Simulation summary

Calculations on AlCuSr in P4/nmm with r2SCAN yield an absorptive part of the interband relative permittivity at 3 eV of 4.5 and an absorptive part of the interband relative permittivity at 5 eV of 4.4.